Cd₂SSe [P4̄m2, No. 115], +1.5% equibiaxial strain in (001)
functional: vdW-DF-cx
energy relative to the unstrained cell: 1.510 meV/atom
mean in-plane stress, positive in tension: 0.585 GPa

orthorhombic Ti₂La₂O₇ [Cmc2₁, No. 36], under uniaxial strain of -2.4% in the [010] direction
functional: PBEsol
energy relative to the unstrained cell: 4.414 meV/atom
uniaxial stress, positive in tension: -4.721 GPa

inverse spinel Ga₂MgO₄ [Imma, No. 74], under uniaxial strain of +2.25% in the [001] direction
functional: PET-OMAD-S (machine-learned potential)
energy relative to the unstrained cell: 2.968 meV/atom
uniaxial stress, positive in tension: 4.081 GPa

InLiTe₂ [P3m1, No. 156], +1.5% equibiaxial strain in (0001)
functional: PBEsol
energy relative to the unstrained cell: 2.652 meV/atom
mean in-plane stress, positive in tension: 0.875 GPa

AgW₆ [Fmmm, No. 69], -0.8% equibiaxial strain in (100)
functional: PBEsol
remark: doubtful
energy relative to the unstrained cell: 2.661 meV/atom

ZrWSn2Se4S4 [C2/m], -0.75% biaxial strain in the (100) plane
functional: revPBE
energy relative to the unstrained cell: 0.660 meV/atom
mean in-plane stress, positive in tension: -0.477 GPa

InSbSeTe₂, sheet, biaxially strained in plane by +0.5%
functional: PET-OMat-S (machine-learned potential)
energy relative to the unstrained cell: 0.368 meV/atom
mean in-plane stress, positive in tension: 0.377 N/m

CuBiSeO [P4/nmm, No. 129], under uniaxial strain of +0.8% in the [100] direction
functional: PET-MAD-S 1.6 (machine-learned potential)
energy relative to the unstrained cell: 0.297 meV/atom
uniaxial stress, positive in tension: 0.711 GPa